Calculated properties

With LAK on r2SCAN geometries, we obtain for a Ga atom (bonded to 4 O; to 5 O without the defect; 2.85 Å from the defect) at interstitial H (charge +1; as a hydroxyl; nearest metals Ga at 2.3 Å, Ga at 2.5 Å, In at 2.8 Å, Ga at 2.8 Å and In at 3.3 Å) in amorphous In-Ga mixed oxide with a molar In-to-Ga ratio of 1:5 (remark: such values missed their lab check; a learned potential made the glass; includes a lasting rearrangement of the glass) a ⁷¹Ga quadrupole coupling C_Q (eQV_zz/h) of 27.6 MHz.